Simulation summary

ordered Sc$_{0.125}$Al$_{0.875}$N (Cm, #8), point defect Ir$_{Sc}$, atomically ordered alloy; DFT-HSE06; distance from the Ir atom to its nearest neighbour, N (charge +2) 1.90 Å; displacement of the Ir atom from the lattice site (charge +2) 0.12 Å; distance from the Ir atom to its nearest neighbour, N (charge +1) 1.94 Å; displacement of the Ir atom from the lattice site (charge +1) 0.16 Å; distance from the Ir atom to its nearest neighbour, N (charge 0) 2.03 Å; displacement of the Ir atom from the lattice site (charge 0) 0.09 Å